## orthorhombic Zn7Cu [Fmmm]
r²SCAN results
cell volume per atom: 13.8 Å^3/atom